With GGA-PBEsol, we obtain for La4Cu3Ge (space group Pmm2) (+2.4% biaxial strain in the (001) plane, other dimensions held) a mean density of states in a window of roughly ±0.2 eV centred on E_F of 1.185 states/eV per atom, an E_strain of 9.590 meV/atom and an average in-plane stress (tensile positive) of 2.468 GPa.

Calculations on TaAu2 (space group I4/mmm, No. 139) with r²SCAN yield a mean density of states in a window of roughly ±0.2 eV centred on E_F of 0.604 states/eV per atom and an average Fermi velocity of 4.231 10⁵ m/s.

With r²SCAN+SOC, we obtain for V2PdAgS4 (space group P-3m1) a mean density of states in a window of roughly ±0.2 eV centred on E_F of 0.399 states/eV per atom.

With LDA, we obtain for CaRhCoP2 (space group I-4m2) (+1.5% shear strain between [110] and [001]) a mean density of states in a window of roughly ±0.2 eV centred on E_F of 0.747 states/eV per atom, a spin polarization around the Fermi energy of 3.47 % and a largest local magnetic moment (spin contribution) of 0.475 μB.